Computed values

Within RPA@r2SCAN, RhCu₅ in No. 123 is found to have an energy of formation of 0.02 eV per atom.
Within r2SCAN meta-GGA, Ag2InAsS4 in Aem2 (remark: doubtful) is found to have a hole mass (harmonic mean over directions) of 1.947 m_e.
CsPbH in P21/m (on the lattice of CsSnH) was studied in PET-MAD-S 1.6 (machine-learned potential), where its bulk modulus equals 13 GPa.
anti-ThCr2Si2-type Dy₂BiO₂ (external pressure of 2.5 GPa) was studied in DFT (PBEsol), where its density of states within about 0.2 eV of the Fermi level equals 2.844 states/eV per atom, its spin polarisation near the Fermi level equals -95.81 % and its largest spin moment on one atom equals 4.750 μB.
Within vdW-DF2, BaCaLi2Bi4 in Imma (remark: doubtful: it includes the strain energy of another functional's geometry) is found to have an energy of formation of -0.56 eV per atom.
Within MEAM (force field), γ-Fe ([110] axis strained uniaxially by -0.5%) is found to have an energy relative to the unstrained cell of -10.81 meV/atom and a uniaxial stress, positive in tension of 5.373 GPa.
Within r2SCAN meta-GGA, Rb₂K₂ZnP₂ in No. 166 ([11̄00] axis strained uniaxially by +3.6%) is found to have a volume of 37.0 Å³ per atom.
Within DFT (PBEsol), TaFe₄Au in No. 216 is found to have a net moment of 1.03 μB per atom.
Within PET-OMat-S (machine-learned potential), TiNiSi₃ in No. 65 is found to have a bulk modulus of 144 GPa.
Ti2C in P-3m1 was studied in MS1 (remark: doubtful: it includes the strain energy of another functional's geometry), where its energy of formation equals -0.64 eV per atom.
Within r2SCAN-L, Sc₃Au₂Ga₄ in No. 12 (remark: doubtful: it includes the strain energy of another functional's geometry) is found to have an energy of formation of -0.66 eV per atom.
Within BLYP, Ti₂NbVO₈ in No. 47 is found to have a density of states within about 0.4 eV of the Fermi level of 0.454 states/eV per atom, a spin polarisation near the Fermi level of 58.13 % and a largest spin moment on one atom of 1.303 μB.
HfIr₆Ge₆ in No. 191 was studied in DFT (PBEsol), where its volume equals 15.6 Å³ per atom.
Ta2Ni12Si7 in P-3 was studied in r2SCAN meta-GGA, where its energy of formation equals -0.50 eV per atom.
NbIr₈ in No. 139 was studied in GFN1-xTB (tight binding) (remark: without LO-TO splitting), where its top optical phonon equals 171 cm⁻¹.
C₁₈Br₂F₁₀N₂S₂ in No. 14 (external pressure of 8 GPa) was studied in HSE12, where its calculated band gap equals 2.77 eV.
Within rVV10, CsCl-type CoSi (collinear AFM, moments changing sign from one (001) plane to the next) is found to have a net moment of 0.00 μB per atom.
Within HSE06 hybrid DFT, CdZrN₂ in No. 141 ([001] axis strained uniaxially by +0.5%) is found to have a calculated band gap of 1.51 eV.
ScAsO₄ in No. 14 was studied in HSE06 hybrid DFT, where its calculated band gap equals 3.80 eV.
Within r2SCAN meta-GGA, GdInSe₂ in No. 166 is found to have a volume of 29.2 Å³ per atom.
Within MACE-MPA-0 (machine-learned potential), CoPt₃Ti₃Al in No. 21 (remark: without LO-TO splitting) is found to have a top optical phonon of 290 cm⁻¹.
Within r2SCAN meta-GGA, BeCd₅Te₆ in No. 156 (-1.2% (112̄0) biaxial strain) is found to have a lattice constant a of 4.494 Å, a lattice constant c of 22.25 Å, a density of 5.633 g/cm³, a mean distance to the nearest neighbour of 2.726 Å, a shortest distance from Cd to its first shell of neighbours of 2.800 Å and a longest distance from Cd to its first shell of neighbours of 2.817 Å.
Within PET-OMat-S+D3(BJ) (machine-learned potential), In₄Al₂P₃Sb₂As in No. 146 (-1.5% (101̄0) biaxial strain) is found to have an energy relative to the unstrained cell of 3.829 meV/atom and a mean in-plane stress, positive in tension of -1.512 GPa.
Within DFT-LDA, NaAlTe₂ in No. 122 is found to have a lowest optical phonon at the zone centre (negative if imaginary) of 33.17 cm⁻¹.